1. Ti2Pd2GeSi in R3m, No. 160, (0001) biaxial strain, ε∥ = +2.4%, ε⊥ = 0: r²SCAN (remark: doubtful) static dielectric constant 26.2
2. RaPbSO6 in P312, No. 149: PBEsol static dielectric constant 15.8
3. InPSSe3 in P1, No. 1: PBEsol static dielectric constant 11.5
4. AlIn3P4 in P-43m, No. 215: r²SCAN static dielectric constant 11.7
5. Be4SO3 in Amm2, No. 38, ε_biax = +1% in the (001) plane: r²SCAN static dielectric constant 9.2
6. NaAg2YCl6 in R-3: PBEsol static dielectric constant 9.0
7. wurtzite gallium phosphide, ε_biax = -1.5% in the (10-10) plane: r²SCAN static dielectric constant 10.9; vs observed: unstrained GaP (zincblende, F-43m): static permittivity 11.1 (300 K)
8. Ba2AuP in Fm-3m, -0.75% biaxial strain in the (111) plane: PBEsol (remark: doubtful) static dielectric constant 37.9